First-principles data

r2SCAN meta-GGA gives zircon-type HoAsO4 a magnitude of e²qQ/h at the O site of 7.86 MHz and a maximum oxygen nuclear quadrupole resonance (NQR) frequency of 2.35 MHz.